{"compound": "the reaction CH2CH* + O* → C2H2* + OH* on Ru(10-11)", "method": "rev-vdW-DF2", "remark": "this method missed its lab check", "activation barrier from reactants adsorbed at infinite separation [eV]": 0.91}
{"compound": "reaction Mo(acac)* + O* → Mo(CH3C(O)CHC(CH2)O)* + OH* on Mo(321)", "system": "acac: acetylacetonate", "method": "optB88-vdW//rev-vdW-DF2", "remark": "the same calculation in rev-vdW-DF2 missed its lab check; the barrier may be too low, as DFT didn't follow the whole path", "activation barrier from reactants adsorbed at infinite separation [eV]": 1.16}
{"compound": "the reaction cyclo[C(CCH)CCHCHCH]* + O* → cyclo[C(CCH)CCCHCH]* + OH* on Ir(211)", "method": "r2SCAN+rVV10//rev-vdW-DF2", "remark": "the same calculation in rev-vdW-DF2 missed its lab check; the barrier may be too low, as DFT didn't follow the whole path", "activation barrier from reactants adsorbed at infinite separation [eV]": 1.94}
{"compound": "reaction Rh(acac)(cod)* + O* → Rh(cod)* + CH3C(O)2CHC(CH3)O* on Rh(111)", "system": "acac: acetylacetonate, cod: 1,5-cyclooctadiene", "method": "optB88-vdW//rev-vdW-DF2", "remark": "the same calculation in rev-vdW-DF2 missed its lab check; the saddle is only one stage's, and another may be higher; DFT didn't follow the whole path", "activation barrier from reactants adsorbed at infinite separation [eV]": 1.22}
{"compound": "*Si₂H₆ + *Cl → *SiH₃SiH₂ + *HCl on the mixed Ni/Si-terminated NiSi(111) surface", "method": "optB88-vdW//rev-vdW-DF2", "remark": "the same calculation in rev-vdW-DF2 missed its lab check", "activation barrier from reactants adsorbed at infinite separation [eV]": 1.19}
{"compound": "NiCl₂* + SiCl₃* → NiCl* + SiCl₄* on NiSi₂(111) (Si termination)", "method": "RPBE//rev-vdW-DF2", "remark": "a lower minimum lies just before the saddle; only an estimate, as no saddle converged; further bonds break past the saddle", "activation barrier from reactants adsorbed at infinite separation [eV]": 0.82}
{"compound": "AlH₃F* + TaF₄* → TaHF₄* + AlH₂F* on Al₃Ta(110) (Al termination)", "method": "r2SCAN+rVV10//rev-vdW-DF2", "remark": "the same calculation in rev-vdW-DF2 missed its lab check; the saddle is mainly another motion than the bond's breaking", "activation barrier from reactants adsorbed at infinite separation [eV]": 0.32}
{"compound": "HI* + O* → OH* + I* on the Si-terminated IrSi(011) surface (b < a < c)", "method": "optB88-vdW//rev-vdW-DF2", "remark": "the same calculation in rev-vdW-DF2 missed its lab check", "activation barrier from reactants adsorbed at infinite separation [eV]": 0.14}
{"compound": "conversion of adsorbed C₂H₅ and adsorbed oxygen into adsorbed CH₃CH and adsorbed OH on Ni(111)", "method": "r2SCAN+rVV10//rev-vdW-DF2", "remark": "the same calculation in rev-vdW-DF2 missed its lab check", "activation barrier from reactants adsorbed at infinite separation [eV]": 1.16}
{"compound": "formation of CH₃CH(CH₃)CH₃* and Al* from Al(CH₃CH(CH₂)CH₃)* and H* on the Al/Ir-terminated (110) surface of IrAl", "method": "rev-vdW-DF2", "remark": "this method missed its lab check", "activation barrier from reactants adsorbed at infinite separation [eV]": 1.82}
{"compound": "the reaction WBr5* + Zn* → WBr4* + ZnBr* on W(110)", "method": "RPBE//rev-vdW-DF2", "remark": "only an estimate, as no saddle converged", "activation barrier from reactants adsorbed at infinite separation [eV]": 0.27}